[HSE06-D3(BJ)//r2SCAN+rVV10] α-cristobalite SiO2(101) with a single-silanol density of 4.9 nm⁻², reaction O-GaEt2* + H2 → O-GaHEt* + C2H6 (co-reactant's ligand exchange; following O-H* + GaEt3 → O-GaEt2* + C2H6; the grafted Ga is bonded to one O and one OH of the surface), slab area 1.63 nm² per cell: calculated thin-slab band gap including surface states before the reaction = 5.45 eV, highest occupied level of the slab relative to the vacuum level before the reaction = -6.72 eV, E_LUMO of the slab vs. vacuum (before the step) = -1.28 eV, calculated transition-state bandgap of the thin slab with surface states included = 5.50 eV, calculated energy gap of the reacted thin slab including surface states once any gaseous product has left = 6.02 eV, E_HOMO − E_vac of the slab after the reaction step with any gaseous product removed = -7.26 eV
[HSE06-D3(BJ)//r2SCAN+rVV10] β-Si3N4(0001) (NH2: 6.0 nm⁻², NH: 6.0 nm⁻²), etch step (*N)2(*NH)SiCl + H2O(g) → (*N)2(*NH)Si(OH) + HCl(g) (H2O replacing Cl), supercell cross-section 1.50 nm²: calculated band gap of the thin slab before the reaction step, including surface states = 4.36 eV, highest occupied level of the slab relative to the vacuum level before reaction = -5.13 eV, energy of the lowest unoccupied state of the initial slab, referenced to vacuum = -0.77 eV, calculated thin-slab E_gap incl. surface states after reaction and desorption of any volatile product = 4.16 eV, E_HOMO − E_vac of the slab (after the step, any gaseous product desorbed) = -4.97 eV, lowest unoccupied eigenvalue of the reacted slab, referenced to the vacuum level, with no gas-phase products present = -0.81 eV
[HSE06-D3(BJ)//r2SCAN+rVV10] Ge(110) with a monolayer of H (one on each outermost Ge atom), etch step (*Ge)(*GeH)GeF2 + F2(g) → (*GeH)GeF3 + *GeF (F2 breaking the Ge-Ge back bond; once the site has reacted with 1 HF), supercell cross-section 1.36 nm² (remark: its k-points omit Γ, so the gap may be too wide): calculated band gap of the thin slab before the reaction step, including surface states = 2.40 eV, highest occupied level of the slab relative to the vacuum level before reaction = -5.42 eV, energy of the lowest unoccupied state of the initial slab, referenced to vacuum = -3.01 eV, calculated thin-slab E_gap incl. surface states after reaction and desorption of any volatile product = 2.45 eV, E_HOMO − E_vac of the slab (after the step, any gaseous product desorbed) = -6.10 eV, lowest unoccupied eigenvalue of the reacted slab, referenced to the vacuum level, with no gas-phase products present = -3.65 eV